- monoclinic KEuPSe4 (P2_1/m): vdW-DF-cx formation energy from the elements -0.99 eV/atom
- tetragonal IrO2 (P4_2/mnm): r²SCAN+rVV10 formation energy from the elements -0.99 eV/atom; vs measured: formation enthalpy -241.5 kJ/mol (298 K)
- tetragonal Cd3P2: r²SCAN formation energy from the elements -0.15 eV/atom; vs measured: formation enthalpy -27.4 kcal/mol (298 K)
- filled skutterudite CaFe4Sb12: r²SCAN+rVV10, corrected for spin-orbit coupling formation energy from the elements -0.10 eV/atom